{"compound": "Ga9O2S13Tl3", "space_group": "P-6", "method": "DFT-r2SCAN", "net magnetic moment μ [μB/atom]": 0.00}
{"compound": "Co4NaSi2", "space_group": "P4/nmm", "method": "DFT-r2SCAN", "volumetric mass density [g cm⁻³]": 5.51, "E_compound − E_competing phases [meV per atom]": 99, "cohesive energy of the solid [eV/atom]": 4.36, "N(EF) [per eV per atom]": 0.50}
{"compound": "AgKO4Sc2", "space_group": "P-3m1", "method": "r2SCAN+rVV10", "formation energy per atom [eV/atom]": -2.82}
{"compound": "BiTaO4", "space_group": "P-1", "method": "r2SCAN+rVV10", "net magnetic moment μ [μB/atom]": 0.00}
{"compound": "chalcopyrite GeMgP2", "method": "HSE06+D3", "calculated minimum direct energy gap [eV]": 2.00, "calculated band gap in the presence of spin-orbit coupling [eV]": 1.99, "volumetric mass density [g cm⁻³]": 3.11, "E_compound − E_competing phases [meV per atom]": 27, "measured": "GeMgP2 (sphalerite, F-43m): band gap 2.0 eV, density 2.92 g/cm³ (298 K, X-ray)"}
{"compound": "Li2VO3(OH)", "space_group": "P21", "method": "DFT-HSE06", "calculated minimum direct energy gap [eV]": 4.66}
{"compound": "CsScZr2SbTe", "space_group": "P4mm", "method": "DFT-r2SCAN", "maximum local magnetic moment [μ_B]": 0.76, "Js [T]": 0.00, "magnitude of the spin polarization at the Fermi level [%]": 0.00, "energy change from FM to the most stable non-FM ordering [meV per magnetic atom]": -103}
{"compound": "Cs2Au", "space_group": "P42/mnm", "system": "(110) surface, slab: large", "method": "DFT-r2SCAN", "meta-GGA (r2SCAN) adsorption energy for *H [eV]": -0.13, "CH3 adsorption energy using the regularized-restored SCAN (r²SCAN) functional [eV]": 0.64, "atomic hydrogen adsorption energy minus CH3 adsorption energy from the r²SCAN meta-GGA [eV]": -0.77}
{"compound": "V7CH3Se14", "space_group": "P3", "method": "r2SCAN+rVV10", "average volume per atom [Å³ per atom]": 20.2}
{"compound": "Bi2Ca7S10", "space_group": "P1", "method": "DFT-r2SCAN", "average volume per atom [Å³ per atom]": 24.6}
{"compound": "CoMn", "space_group": "P4/mmm", "method": "DFT-r2SCAN", "formation energy per atom [eV/atom]": -0.13}
{"compound": "MgIn2SiO4", "space_group": "Cm", "method": "DFT-r2SCAN", "average volume per atom [Å³ per atom]": 14.6}
{"compound": "GeLuSe3", "space_group": "P-31c", "system": "(0001) face", "method": "r2SCAN+rVV10", "ionization potential (IP) [eV]": 6.52}
{"compound": "Hf4O37SZr16", "space_group": "P1", "system": "neutral Zr vacancy", "method": "DFT-r2SCAN", "total magnetic moment change ΔM upon vacancy formation [μ_B]": 0.00}
{"compound": "NiAs-type MgSe", "space_group": "P63/mmc", "method": "DFT-HSE06", "calculated minimum direct energy gap [eV]": 3.46, "calculated band gap in the presence of spin-orbit coupling [eV]": 3.22, "measured": "MgSe (zinc blende, F-43m): band gap 4.05 eV (300 K)"}
{"compound": "In2Li2O16TeW3", "space_group": "P2", "method": "DD-r2SCANH with spin-orbit coupling", "calculated band gap [eV]": 5.49}